Simulation summary

r2SCAN+D3(BJ) run on ZrCu2Zn (Fm-3m, no. 225), (110) facet, film 4.3 angstroms in thickness finished: surface formation energy = 2.04 J/m2
DFT (PBEsol) run on Hf2Nb4CN5 (P3m1), neutral N vacancy (site 1 of 5), 48-atom cell, from the pure elements finished: formation enthalpy = 2.64 eV
DFT (PBEsol) run on W2SeTe3, v_{W}^0 center (next to 2 Se, 4 Te and 2 W) in a sheet, 36-atom supercell, referenced to the pure elements finished: formation enthalpy = 2.13 eV
DFT (PBEsol) run on 2H-BaNiO3, Re_{Ni} center, substitution level 1/6 finished: net μ_spin per cell = 2.999 μ_B, maximum site-projected spin moment = 0.862 μ_B
r2SCAN meta-GGA run on Au3Sn2Bi (P21/m, no. 11), (010) facet, film 6.3 angstroms in thickness (remark: doubtful) finished: density of states N(E) averaged over approximately EF ± 0.2 eV = 0.399 states/eV per atom
rev-vdW-DF2 run on L12 Mn3Sb (Pm-3m, no. 221), (111) facet, film 6.5 angstroms in thickness (remark: doubtful: it includes the strain energy of another functional's geometry) finished: surface formation energy = 1.17 J/m2
HSE03 run on Hf2Ga2Al (Fdd2, no. 43), (100) facet, film 9.3 angstroms in thickness finished: theoretical VBM–CBM gap = 0.00 eV
rev-vdW-DF2 run on BaCu2In (R-3m), (11-20) surface, 4.5 Å film finished: density of states N(E) averaged over approximately EF ± 0.2 eV = 0.909 states/eV per atom
r2SCAN meta-GGA run on Al7P5Sb2 (Cm, no. 8), Ru_{Al} center (site 1 of 7), substitution level 1/21 finished: a-axis length = 6.943 Å, lattice parameter b = 3.974 Å, lattice constant c = 23.10 Å, mean dopant-site bond length (CN = 4) = 2.334 Å, change in cell volume per atom = -0.770 %
r2SCAN meta-GGA run on Mn2Fe5 (P-1, no. 2), (010) facet, film 10.6 angstroms in thickness finished: surface formation energy = 2.04 J/m2
HISS run on SrMnF6 (R-3m, no. 166), (11-20) facet, film 10.7 angstroms in thickness finished: maximum site-projected spin moment = 2.668 μ_B
DFT (PBEsol) run on Nb2TiC3 (C2/m, no. 12), v_{C}^0 center (site 1 of 2), 36 atoms per supercell finished: density of states N(E) averaged over approximately EF ± 0.4 eV = 0.311 states/eV per atom